a free-standing (010) film of 6 cation layers cut from polar orthorhombic (Pca21) HfO2, polar axis c, with 1 NH3 taken up on each face per 26 Å² cell; r²SCAN+rVV10 (remark: not checked against measurements; sensitive to the arrangement of H; the k-mesh can miss a band edge); ionisation potential averaged over the two faces: 5.31 eV; electron affinity referenced to the mean vacuum level of the two surfaces: 1.05 eV; calculated E_gap (counting any surface states): 4.26 eV
bare Mo(110), surface Mo atom (bonded to H and 10 Mo, and to O of the adsorbate; 0.1 Å above the adsorbate-free surface's top heavy atom) beside reacted H2O (split into OH (on Mo) and H (on Mo)), coverage 0.89 per nm²; PBEsol ΔSCF on r²SCAN+rVV10 geometries (remark: other products may be lower); Mo 3d5/2 binding energy (referenced to the Fermi level, calibrated to one measured line): 227.89 eV; molybdenum 3d5/2 core-electron binding energy shift (ΔCEBE) from the same level in the substrate: -0.01 eV